Simulation summary

Task: estimate the DFT (PBEsol) result for CoNi3O4 [P2/m, monoclinic] (under uniaxial strain of +0.75% in the [100] direction).
Answer: largest spin moment on one atom 2.291 μB, energy relative to the unstrained cell 0.252 meV/atom and uniaxial stress, positive in tension 1.159 GPa

Task: estimate the PET-MAD-S 1.6 (machine-learned potential) result for Al5P4As [Imm2, orthorhombic] (under uniaxial strain of -2% in the [100] direction).
Answer: energy relative to the unstrained cell 3.297 meV/atom and uniaxial stress, positive in tension -2.545 GPa

Task: estimate the DFT (PBE) result for MoWO6 [P4mm, tetragonal].
Answer: lowest optical phonon at the zone centre (negative if imaginary) -365.2 cm⁻¹

Q: What does PET-OMat-S+D3(BJ) (machine-learned potential) give for MoSSe [P-6m2] (-2.25% biaxial strain in the (0001) plane)?
A: The energy relative to the unstrained cell is 14.41 meV/atom and the mean in-plane stress, positive in tension is -5.718 GPa.